DFT results

[DFT-r2SCAN] orthorhombic ScZr₂Ni (space group Cmcm, orthorhombic): average Bader volume per Sc atom = 12.9 Å^3, average Bader volume per Zr atom = 22.2 Å^3, average Bader volume per Ni atom = 22.2 Å^3
[DFT-r2SCAN] cubic K₄NaZn₃F₁₂ (space group Im-3m, cubic): average Bader volume per K atom = 18.1 Å^3, average Bader volume per Na atom = 7.2 Å^3, average Bader volume per Zn atom = 7.9 Å^3, average Bader volume per F atom = 14.0 Å^3
[DFT-r2SCAN] tetragonal Li₂SrBe₄O₆ (space group P4/ncc, tetragonal): average Bader volume per Li atom = 3.0 Å^3, average Bader volume per Sr atom = 16.4 Å^3, average Bader volume per Be atom = 1.3 Å^3, average Bader volume per O atom = 14.3 Å^3
[DFT-r2SCAN] Cd3ZnO4 (space group Pmn21): average Bader volume per Cd atom = 17.2 Å^3, average Bader volume per Zn atom = 11.0 Å^3, average Bader volume per O atom = 14.3 Å^3
[DFT-r2SCAN] rhombohedral BaAg₆F₁₂ (space group R-3m, rhombohedral): average Bader volume per Ag atom = 16.3 Å^3, average Bader volume per Ba atom = 22.1 Å^3, average Bader volume per F atom = 13.1 Å^3
[DFT-r2SCAN] TaIr2Zn (space group Pmmm): average Bader volume per Ta atom = 11.9 Å^3, average Bader volume per Ir atom = 18.5 Å^3, average Bader volume per Zn atom = 10.5 Å^3
[DFT-r2SCAN] orthorhombic ScCoIn₂ (space group Cmcm, orthorhombic): average Bader volume per Sc atom = 12.4 Å^3, average Bader volume per Co atom = 17.6 Å^3, average Bader volume per In atom = 23.2 Å^3
[r2SCAN+rVV10] triclinic C₁₀H₁₄O₃Se (space group P-1, triclinic): average Bader volume per C atom = 7.8 Å^3, average Bader volume per H atom = 6.4 Å^3, average Bader volume per O atom = 14.9 Å^3, average Bader volume per Se atom = 29.2 Å^3
[r2SCAN+rVV10] orthorhombic SrLaAgTe₃ (space group Cmcm, orthorhombic): average Bader volume per Ag atom = 23.0 Å^3, average Bader volume per Sr atom = 21.2 Å^3, average Bader volume per La atom = 22.9 Å^3, average Bader volume per Te atom = 43.0 Å^3
[DFT-r2SCAN] cubic Nb₆MnIn (space group Pm-3, cubic): average Bader volume per Nb atom = 17.8 Å^3, average Bader volume per Mn atom = 16.4 Å^3, average Bader volume per In atom = 20.8 Å^3
[r2SCAN+rVV10] monoclinic Cs₂YAcS₄ (space group P2/m, monoclinic): average Bader volume per Cs atom = 37.3 Å^3, average Bader volume per Y atom = 15.3 Å^3, average Bader volume per Ac atom = 24.7 Å^3, average Bader volume per S atom = 34.6 Å^3
[r2SCAN+rVV10] monoclinic ordered SnI₀.₅Cl₁.₅ (space group C2/m, monoclinic): average Bader volume per Sn atom = 25.5 Å^3, average Bader volume per I atom = 46.6 Å^3, average Bader volume per Cl atom = 31.2 Å^3
[DFT-r2SCAN] monoclinic Ba₃Sr₂Pd₃ (space group Cm, monoclinic): average Bader volume per Ba atom = 39.8 Å^3, average Bader volume per Sr atom = 34.9 Å^3, average Bader volume per Pd atom = 49.6 Å^3
[r2SCAN+U] monoclinic Ag₂Cu₂F₇ (space group C2/m, monoclinic): average Bader volume per Ag atom = 16.9 Å^3, average Bader volume per Cu atom = 9.0 Å^3, average Bader volume per F atom = 12.8 Å^3
[DFT-r2SCAN] tetragonal Ca₂CoPt₄Ge₃ (space group P-4m2, tetragonal): average Bader volume per Ca atom = 13.2 Å^3, average Bader volume per Co atom = 13.0 Å^3, average Bader volume per Pt atom = 23.7 Å^3, average Bader volume per Ge atom = 16.0 Å^3
[r2SCAN+rVV10] orthorhombic Na₂(NH₃)₃BC₃N₃ (space group Cmc2₁, orthorhombic): average Bader volume per Na atom = 8.8 Å^3, average Bader volume per B atom = 5.6 Å^3, average Bader volume per C atom = 13.2 Å^3, average Bader volume per N atom = 20.8 Å^3, average Bader volume per H atom = 4.4 Å^3
[r2SCAN+rVV10] monoclinic NiP₂S₆ (space group C2, monoclinic): average Bader volume per Ni atom = 9.8 Å^3, average Bader volume per P atom = 10.8 Å^3, average Bader volume per S atom = 24.8 Å^3
[DFT-r2SCAN] rhombohedral Sr₆CaH₁₂ (space group R-3, rhombohedral): average Bader volume per Sr atom = 21.8 Å^3, average Bader volume per Ca atom = 16.4 Å^3, average Bader volume per H atom = 15.9 Å^3
[DFT-r2SCAN] orthorhombic EuSbO₂Br (space group Cmcm, orthorhombic): average Bader volume per Eu atom = 19.3 Å^3, average Bader volume per Sb atom = 18.8 Å^3, average Bader volume per O atom = 13.7 Å^3, average Bader volume per Br atom = 32.8 Å^3
[DFT-r2SCAN] tetragonal NbVMo₄ (space group P4/mmm, tetragonal): average Bader volume per Nb atom = 14.6 Å^3, average Bader volume per V atom = 11.1 Å^3, average Bader volume per Mo atom = 16.9 Å^3
[r2SCAN+rVV10] triclinic C₉H₁₁NOS (space group P-1, triclinic): average Bader volume per C atom = 8.8 Å^3, average Bader volume per H atom = 6.4 Å^3, average Bader volume per O atom = 18.0 Å^3, average Bader volume per N atom = 22.5 Å^3, average Bader volume per S atom = 23.2 Å^3
[DFT-r2SCAN] tetragonal Sc₄MgRu (space group P4/mmm, tetragonal): average Bader volume per Sc atom = 18.1 Å^3, average Bader volume per Mg atom = 28.4 Å^3, average Bader volume per Ru atom = 29.4 Å^3
[DFT-r2SCAN] monoclinic NaLi₂BeF₆ (space group C2/c, monoclinic): average Bader volume per Na atom = 8.8 Å^3, average Bader volume per Li atom = 3.0 Å^3, average Bader volume per Be atom = 1.3 Å^3, average Bader volume per F atom = 16.7 Å^3
[DFT-r2SCAN] monoclinic BaPd₂Sn₂ (space group P2₁/m, monoclinic): average Bader volume per Ba atom = 26.1 Å^3, average Bader volume per Pd atom = 23.8 Å^3, average Bader volume per Sn atom = 24.4 Å^3
[DFT-r2SCAN] orthorhombic BaMg₃ (space group Cmcm, orthorhombic): average Bader volume per Ba atom = 33.7 Å^3, average Bader volume per Mg atom = 32.2 Å^3
[DFT-r2SCAN] orthorhombic La₃Au (space group Pnma, orthorhombic): average Bader volume per La atom = 33.0 Å^3, average Bader volume per Au atom = 36.3 Å^3
[r2SCAN+rVV10] monoclinic Tl₂PbIn₂Cl₆ (space group C2/m, monoclinic): average Bader volume per Tl atom = 32.4 Å^3, average Bader volume per Pb atom = 23.9 Å^3, average Bader volume per In atom = 29.6 Å^3, average Bader volume per Cl atom = 32.4 Å^3
[DFT-r2SCAN] tetragonal NbPd₂Pt₅ (space group I4/mmm, tetragonal): average Bader volume per Nb atom = 11.2 Å^3, average Bader volume per Pd atom = 14.7 Å^3, average Bader volume per Pt atom = 16.5 Å^3
[DFT-r2SCAN] monoclinic Y₆CuSe₅ (space group C2/m, monoclinic): average Bader volume per Y atom = 16.3 Å^3, average Bader volume per Cu atom = 31.6 Å^3, average Bader volume per Se atom = 31.9 Å^3
[r2SCAN+rVV10] triclinic Ba(PF₆)₂ (space group P1, triclinic): average Bader volume per Ba atom = 22.9 Å^3, average Bader volume per P atom = 2.2 Å^3, average Bader volume per F atom = 13.6 Å^3
[r2SCAN+U] triclinic Sr₃LaMn₂Ti₂O₁₂ (space group P1, triclinic): average Bader volume per Sr atom = 15.2 Å^3, average Bader volume per La atom = 17.2 Å^3, average Bader volume per Mn atom = 7.0 Å^3, average Bader volume per Ti atom = 6.6 Å^3, average Bader volume per O atom = 12.1 Å^3
[DFT-r2SCAN] orthorhombic Zr₈MoSn₂ (space group Immm, orthorhombic): average Bader volume per Zr atom = 19.4 Å^3, average Bader volume per Mo atom = 27.0 Å^3, average Bader volume per Sn atom = 31.2 Å^3